Calculated properties

compound & symmetry & case & functional & remark & E_surf [J/m2] & experiment \\
\hline
ordered Mg0.75Zn0.25O & R-3m & (11-20) surface, 7.6-Å-thick slab & PBEsol & doubtful: it includes the strain energy of another functional's geometry & 2.13 & - \\
SrPtIn2 & Cmcm & (001) surface, 16.0-Å-thick slab & PBEsol & doubtful: it includes the strain energy of another functional's geometry & 1.10 & - \\
ZnSiN2 & R3m & (11-20) surface, 7.6-Å-thick slab & PBE & doubtful: it includes the strain energy of another functional's geometry & 0.98 & - \\
Ni3S2 & R32 & (10-11) surface, 4.1-Å-thick slab & MACE-MPA-0 (machine-learned potential) & - & 0.79 & - \\
Sr2ZrTiO6 & I4/m & (100) surface, 8.3 Å film & r2SCAN+D3(BJ)-ATM & - & 1.39 & - \\
beta-Sn3N4 & P63/m & (0001) surface, 8.7-Å-thick slab & PBE+D3 & doubtful: it includes the strain energy of another functional's geometry & 1.70 & - \\
Ag2O3 & Fdd2 & (010) surface, 9.7-Å-thick slab & PBE+D3 & doubtful: it includes the strain energy of another functional's geometry & 1.31 & - \\
NiSi2 & Fm-3m & (111) surface, 15.6 Å film & rev-vdW-DF2 & doubtful: it includes the strain energy of another functional's geometry & 1.25 & - \\
scheelite-type CaZnF4 & - & (001) surface, 8.4-Å-thick slab & PET-MAD-S 1.6 (machine-learned potential) & - & 0.62 & - \\
TiNiGe & Pnma & (100) surface, 6.2-Å-thick slab & PBEsol & - & 2.46 & - \\
MgZnSe2 & P63mc & (10-10) surface, 3.6 Å film & PBE & - & 0.28 & - \\
ordered Ba0.5Ca0.5 & Pm-3m & (110) surface, 19.6-Å-thick slab & PBEsol+D3(BJ) & doubtful: it includes the strain energy of another functional's geometry & 0.54 & - \\
hcp Zn & P63/mmc & (0001) surface, 7.4-Å-thick slab & PBE+D3(BJ) & - & 0.81 & surface energy 0.575 J/m² (hcp, single crystal, (0001) face, cleavage) \\
IrSbS & Pmn21 & (100) surface, 5.8 Å film & LAK & doubtful: it includes the strain energy of another functional's geometry & 1.32 & - \\
YIn2N3 & Immm & (001) surface, 10.0-Å-thick slab & SevenNet-l3i5 (machine-learned potential) & - & 1.65 & - \\
ZnSnO3 & C2/m & (001) surface, 17.7-Å-thick slab & PBEsol & - & 0.69 & - \\
alpha-PbO2-type TiO2 & - & (001) surface, 4.9-Å-thick slab & PBEsol & - & 1.04 & TiO2 (rutile, P42/mnm): mean surface energy 2.2 J/m² (anhydrous surface) \\
vacancy-ordered double perovskite Rb2WCl6 & Fm-3m & (111) surface, 5.7-Å-thick slab & PBEsol & - & 0.08 & - \\
MgHf2O5 & Cmcm & (001) surface, 10.4-Å-thick slab & PBE & doubtful: it includes the strain energy of another functional's geometry & 1.74 & - \\
rock-salt ZrN & Fm-3m & (110) surface, 4.8 Å film & PET-MAD-S 1.6 (machine-learned potential) & - & 2.90 & - \\
α-cristobalite SiO2 & P41212 & (100) surface, 7.5-Å-thick slab & non-SCC DFTB (tight binding) & - & 0.56 & SiO2 (phase not stated): mean surface energy 0.287 J/m² \\
K2BiSbTe4 & C2/m & (010) surface, 8.9-Å-thick slab & PBEsol & - & 0.29 & - \\
cubic LuH2 & - & (111) surface, 5.8-Å-thick slab & revPBE & doubtful: it includes the strain energy of another functional's geometry & 0.77 & - \\
Ru2Al3 & I4/mmm & (001) surface, 21.4 Å film & PBE & doubtful: it includes the strain energy of another functional's geometry & 1.33 & - \\